| formula | system | theory | remark | Δφ vs. the unmodified surface [eV] |
|---|---|---|---|---|
| initially bare NiAl(110), after adsorbing 13.0 N per nm² | 0.92 nm² cell | r2SCAN+rVV10 | a rebuilt layer, which a real surface needn't reach; its electronic state is in doubt; r2SCAN+rVV10's magnetism here may be an artefact; this method missed its lab check on level shifts | -0.73 |